Calculated properties

formula; space group; method; result
monoclinic V3BaO8; P21/m; r2SCAN+U; "electric field gradient V_zz at Ba -5.19 ×10²¹ V/m²; η_Q(Ba) 0.17; absolute value of the nuclear quadrupole coupling constant of barium 29.6 MHz; highest NQR transition frequency for Ba 14.9 MHz"
orthorhombic AuCoZr; Cmcm; r2SCAN meta-GGA; "electric field gradient V_zz at Zr 2.90 ×10²¹ V/m²; η_Q(Zr) 0.54; absolute value of the nuclear quadrupole coupling constant of zirconium 12.3 MHz; highest NQR transition frequency for Zr 3.52 MHz; electric field gradient V_zz at Co -4.76 ×10²¹ V/m²; η_Q(Co) 0.36"